Simulation summary

[binary-encounter-Bethe (BEB) theory on Hartree-Fock orbitals with an ωB97M-V threshold] gaseous NEtMe, name: ethylmethylaminyl radical (remark: not checked against measurements): total electron-impact ionization cross section at 70 eV = 9.91 Å², total electron-impact ionization cross section at 100 eV = 9.77 Å², total electron-impact ionization cross section at 200 eV = 7.85 Å², total electron-impact ionization cross section at 500 eV = 4.63 Å², total electron-impact ionization cross section at 1000 eV = 2.82 Å²
[scalar-relativistic Hartree-Fock] single gas-phase pair of neutral Be and Ge atoms, lowest electronic state found, relative to the separated-atom limit (remark: not checked against measurements): interaction energy (0.8 Å apart) = 64.10 eV, interaction energy (0.9 Å apart) = 42.56 eV, interaction energy (1 Å apart) = 29.39 eV, interaction energy (1.1 Å apart) = 20.55 eV, interaction energy (1.2 Å apart) = 14.36 eV, interaction energy (1.3 Å apart) = 9.938 eV
[DFT (r2SCAN)] elemental silver (Fm-3m), pair of substitutional Cu and In atoms on the Ag sublattice, 108-atom host supercell: Cu-In distance (in the most stable configuration found) = 2.87 Å
[DFT (r2SCAN)] amorphous InGaZnO4 quenched at 3 K/ps, O atom (bonded to 2 In and 1 Ga at 1.85 to 2.20 Å), quenched, defect-free, sample ID 4 (remark: such values missed their lab check; a learned potential made the glass): quadrupole coupling C_Q of ¹⁷O = 5.29 MHz, field-gradient asymmetry η = 0.03
[DFT-PBEsol] rutile TiO2, (110) film strained 25% of the way to the lattice of WO2, space group Imma, the ideal rutile cell's axes a ≤ b (remark: the same calculation in PBEsol on the r2SCAN+rVV10 structure missed its lab check): optical permittivity along a = 6.99, optical permittivity along b = 6.99, optical permittivity along c = 8.66
[r²SCAN on HSE06 geometries] 4H-carborundum, hydrogen interstitial paired with the oxygen interstitial (H_i–O_i), 4H polytype, charge 0, spin 1/2, about C1 symmetry, nucleus: C with 4 Si at 1.89 Å, 3.62 Å from the atom with the most spin (remark: this charge is never the stable one): net spin on the atom (in its Voronoi cell) = 0.005 electrons
[RPBE on rescaled r²SCAN geometries] an extra Cl atom in amorphous TaN, in one cell, at the most stable site, with nearby atoms Ta 2.37, Ta 2.46, Ta 2.55, N 2.64, N 2.68 Å away, without zero-point energy (remark: not checked against measurements; the glass itself settled at a site, which makes this unsure; a most stable site has a host atom moved to another place, and a lower one may have been missed; a learned potential made the glass): solution energy at the most stable site (per atom, from Cl2 gas) = 0.10 eV
[HISS] O interstitial in amorphous Ga-Zn-O (Ga:Zn = 1:2), at a site where it rests at charge 0 as a peroxide ion, with O bonded to Zn at 1.97 Å, Ga at 2.21 Å, Zn at 2.24 Å, and O bonded to Zn at 1.93 Å, Zn at 2.00 Å (remark: a learned potential made the glass; not checked against measurements, and a related check on crystals missed; a single hole may be bound too weakly; one site in one model; includes a lasting rearrangement of the glass): transition level below conduction band (-1/-2) = 1.94 eV, transition level above valence band (-1/-2) = 1.75 eV